Calculated properties

When the Mg(Hf)–F(O) center in orthorhombic hafnium(IV) oxide [Pca21, no. 29] (charge 0, spin 1/2, on the O site with 3 Hf at a mean 2.10 Å, about C1 symmetry, nucleus: F with 2 Hf at 2.10 to 2.22 Å and 1 Mg at 2.33 Å, part of the defect, 3.06 Å from the atom with the most spin) is calculated with DD-PBE0 on HSE06 geometries (remark: this charge is never the stable one; the electron may be partly the host's own), the isotropic ¹⁹F hyperfine coupling a is -1.55 MHz, the axial ¹⁹F hyperfine coupling b (A∥ = a + 2b) is 3.87 MHz and the net spin on the atom (in its Voronoi cell) is 0.001 electrons.